Simulation summary

compound; case; functional; remark; result
H loss from adsorbed CH2CHCH2 to give CH2CHCH* and H* on the Co/Si termination of CoSi(100) in the presence of preadsorbed Si (13.7 atoms nm⁻²); A = 1.17 nm²; harmonic transition-state theory on optB88-vdW//rev-vdW-DF2; "the same calculation in rev-vdW-DF2 missed its lab check on clean surfaces' barriers; the surface itself rearranges; the barrier may be far too high, as the path may not begin at the reactant's lowest pose"; log10 of the backward rate constant in s⁻¹ (300 °C, per site at unit coverages) -2.9
the reaction Mo(NH3)F5* → MoF5* + NH3* on Mo/N-terminated β-Mo2N(001); -; harmonic transition-state theory on rev-vdW-DF2; "this method missed its lab check on barriers; the program warned about an electronic state; a lower minimum than the products' lies just after the saddle"; log10 of the backward rate constant in s⁻¹ (300 °C, per site at unit coverages) -1.2
the reaction cyclo[CH(CH2CH3)CH2CH2CH2CH2]* → cyclo[C(CH2CH3)CH2CH2CH2CH2]* + H* on Ir(111); -; harmonic transition-state theory on RPBE//rev-vdW-DF2; further bonds break past the saddle; "log10 of the backward rate constant in s⁻¹ (300 °C, per site at unit coverages) 11.2; log10 of the reaction probability per collision from the gas (300 °C) -13.9"
reaction MoCp(NO)* → Mo(NO)* + (Cp)* on Mo(321); -; harmonic transition-state theory on RPBE//rev-vdW-DF2; "a ligand is bound by another atom than usual; DFT didn't follow the whole path"; log10 of the backward rate constant in s⁻¹ (300 °C, per site at unit coverages) 3.5
reaction Hf(N(CH3)2)* + H* → Hf* + HN(CH3)2* on Si-terminated HfSi(210) (axes b < c < a); -; harmonic transition-state theory on r²SCAN+rVV10//rev-vdW-DF2; "the same calculation in rev-vdW-DF2 missed its lab check on barriers; only an estimate, as no saddle converged"; log10 of the backward rate constant in s⁻¹ (300 °C, per site at unit coverages) 7.6
breakdown of SiH3SiHSiH3 already adsorbed on Co/Si-terminated CoSi2(110) into SiH3SiH* and SiH3*; -; harmonic transition-state theory on optB88-vdW//rev-vdW-DF2; "the same calculation in rev-vdW-DF2 missed its lab check on barriers; the barrier may be far too high, as the path may not begin at the reactant's lowest pose; no saddle, as the path falls straight to the products"; log10 of the backward rate constant in s⁻¹ (300 °C, per site at unit coverages) 4.3
reaction Al(CH3)3* + CuI* → Al(CH3)3I* + Cu* on the Al-terminated θ-CuAl2(001) surface; -; harmonic transition-state theory on RPBE//rev-vdW-DF2; "the surface itself rearranges; only an estimate, as no saddle converged; further bonds break past the saddle"; log10 of the backward rate constant in s⁻¹ (300 °C, per site at unit coverages) 7.8
SiBr3I* → SiBr2I* + Br* on the Si-terminated tetragonal WSi2(112) surface; -; harmonic transition-state theory on RPBE//rev-vdW-DF2; "the barrier may be far too high, as the path may not begin at the reactant's lowest pose; the saddle is mainly another motion than the bond's breaking"; "log10 of the backward rate constant in s⁻¹ (300 °C, per site at unit coverages) -3.7; log10 of the reaction probability per collision from the gas (300 °C) -9.4"
dissociation of adsorbed AlH(CH3)2F into adsorbed Al(CH3)2F and H on the F-covered, Al-terminated RuAl(100) surface (13.0 F nm⁻²); A = 1.07 nm²; harmonic transition-state theory on optB88-vdW//rev-vdW-DF2; "the same calculation in rev-vdW-DF2 missed its lab check on clean surfaces' barriers; the layer rearranges into a higher form than its reference, and a lower one may exist; an adsorbed state may be short-lived; the surface itself rearranges; no saddle, and the path may rise further"; log10 of the backward rate constant in s⁻¹ (300 °C, per site at unit coverages) 13.1
SiI3(ads) → SiI2(ads) + I(ads) on TiSi(210) (Si termination, b < c < a setting); -; harmonic transition-state theory on rev-vdW-DF2; "this method missed its lab check on barriers; a bond is so stretched that an adsorbate may be little more than its pieces; further bonds break past the saddle"; log10 of the backward rate constant in s⁻¹ (300 °C, per site at unit coverages) 8.1
the reaction AlCpI2* → AlI2* + (Cp)* on Al/Co-terminated CoAl(110); -; harmonic transition-state theory on rev-vdW-DF2; "this method missed its lab check on barriers; a bond is so stretched that an adsorbate may be little more than its pieces; the barrier may be far too high, as the path may not begin at the reactant's lowest pose; only an estimate, as no saddle converged"; log10 of the backward rate constant in s⁻¹ (300 °C, per site at unit coverages) 9.4
reaction RhCl(PF3)2* + Si* → Rh(PF3)2* + SiCl* on Si-terminated MnP-type RhSi(011) (axes b < a < c); -; harmonic transition-state theory on optB88-vdW//rev-vdW-DF2; the same calculation in rev-vdW-DF2 missed its lab check on barriers; log10 of the backward rate constant in s⁻¹ (300 °C, per site at unit coverages) 7.6